First-principles data

Formula & Symmetry & Functional & net spin moment [μB per atom] \\
\hline
Cr$_{4}$Co$_{8}$Al$_{3}$Ge & R-3m & r2SCAN & 0.81 \\
In$_{3}$CrCl$_{6}$ & R-3c & r2SCAN+U+rVV10 & 0.30 \\
Ag$_{3}$PuCl$_{2}$F$_{6}$ & P-1 & r2SCAN & 0.00 \\
Pd8Pt & I4/mmm & r2SCAN & 0.38 \\
Sc$_{3}$SiN & P4/mbm & r2SCAN & 0.15 \\
Sr$_{3}$RhO$_{6}$ & R-3 & r2SCAN & 0.00 \\
Fe5Zn2B2 & Cmce & r2SCAN & 1.22 \\
CaIrTeO$_{6}$ & P-31c & r2SCAN & 0.00 \\
F6I2Os & P-1 & r2SCAN+rVV10 & 0.00 \\
Rb$_{4}$IO$_{6}$ & R-3c & r2SCAN & 0.09 \\
Mn$_{2}$BrF$_{3}$ & P-3m1 & r2SCAN+U+rVV10 & 1.67 \\
CaScCr$_{2}$O$_{8}$ & I-4m2 & r2SCAN+U & 0.08 \\